At the PBE level, the CdLi2SiGe2(11-20) surface (space group No. 160) (d_slab = 8.7 Å) shows a mean nearest-neighbor separation of 2.562 angstrom, a height difference between the highest and lowest nuclei in the film of 7.282 angstrom and a shortest nearest-neighbor distance of 2.389 angstrom. At the PBEsol level, the (010) surface of Pt2Mo-type VNi2 (space group Immm) (3.5 Å film) shows a mean nearest-neighbor separation of 2.382 angstrom, a height difference between the highest and lowest nuclei in the film of 1.726 angstrom and a shortest nearest-neighbor distance of 2.382 angstrom. At the PBE level, the BiLi5(10-10) surface (space group No. 155) (d_slab = 6.1 Å) shows a mean nearest-neighbor separation of 2.831 angstrom, a height difference between the highest and lowest nuclei in the film of 5.965 angstrom and a shortest nearest-neighbor distance of 2.623 angstrom. At the PBE level, the CoB(100) surface (space group No. 62) (d_slab = 7.7 Å) shows a mean nearest-neighbor separation of 1.925 angstrom, a height difference between the highest and lowest nuclei in the film of 6.658 angstrom and a shortest nearest-neighbor distance of 1.802 angstrom. At the PBEsol level, the (001) surface of orthorhombic PtSi (space group Pnma) (8.9 Å film) shows a mean nearest-neighbor separation of 2.397 angstrom, a height difference between the highest and lowest nuclei in the film of 7.886 angstrom and a shortest nearest-neighbor distance of 2.367 angstrom. According to PBE, the MoTa2(001) surface (space group No. 69) (d_slab = 13.6 Å) has a mean nearest-neighbor separation of 2.703 angstrom, a height difference between the highest and lowest nuclei in the film of 11.08 angstrom and a shortest nearest-neighbor distance of 2.676 angstrom. According to r²SCAN+D3(BJ), a nanosheet of Sn2SSe3 (space group No. 8) (3L) has a mean nearest-neighbor separation of 2.649 angstrom, a thickness t measured between outermost atomic centres of 15.55 angstrom and an average interlayer spacing of 6.181 angstrom. At the r2SCAN level, the (11-20) surface of TiO2 (space group P6222) (12.4 Å film) shows a mean nearest-neighbor separation of 1.816 angstrom, a height difference between the highest and lowest nuclei in the film of 10.24 angstrom and a shortest nearest-neighbor distance of 1.805 angstrom. At the PBE level, the (10-11) surface of IrPd (space group R-3m) (9.5 Å film) shows a mean nearest-neighbor separation of 2.675 angstrom, a height difference between the highest and lowest nuclei in the film of 8.928 angstrom and a shortest nearest-neighbor distance of 2.611 angstrom. At the PBEsol level, the AlGaN2(110) surface (space group No. 123) (d_slab = 16.6 Å) shows a mean nearest-neighbor separation of 2.054 angstrom, a height difference between the highest and lowest nuclei in the film of 14.63 angstrom and a shortest nearest-neighbor distance of 1.989 angstrom. According to PBE, a film with its surfaces parallel to the (0001) planes of AuMg3 (approximately 8 Å thick, with Sc on the outermost Mg sites) has a mean nearest-neighbor separation of 2.824 angstrom, a thickness t measured between outermost atomic centres of 6.789 angstrom and a dNN between a substituted site and the rest of the film of 2.899 angstrom. At the PBEsol level, the (11-20) surface of Ga2NP (space group R3m) (7.0 Å film) shows a mean nearest-neighbor separation of 2.010 angstrom, a height difference between the highest and lowest nuclei in the film of 6.345 angstrom and a shortest nearest-neighbor distance of 1.876 angstrom. At the PBE level, the TiSiC2(11-20) surface (space group No. 160) (d_slab = 4.8 Å) shows a mean nearest-neighbor separation of 1.885 angstrom, a height difference between the highest and lowest nuclei in the film of 3.350 angstrom and a shortest nearest-neighbor distance of 1.810 angstrom. At the PBEsol level, the AlInPSb(11-20) surface (space group No. 156) (d_slab = 4.2 Å) shows a mean nearest-neighbor separation of 2.433 angstrom, a height difference between the highest and lowest nuclei in the film of 2.912 angstrom and a shortest nearest-neighbor distance of 2.314 angstrom. According to PBE, the t-Te(0001) surface (d_slab = 4.0 Å) has a mean nearest-neighbor separation of 2.590 angstrom, a height difference between the highest and lowest nuclei in the film of 1.403 angstrom and a shortest nearest-neighbor distance of 2.590 angstrom. According to PBE+D3(BJ), a nanosheet of HfSSe (space group No. 156) (3L) has a mean nearest-neighbor separation of 2.586 angstrom, a thickness t measured between outermost atomic centres of 14.94 angstrom and an average interlayer spacing of 5.945 angstrom.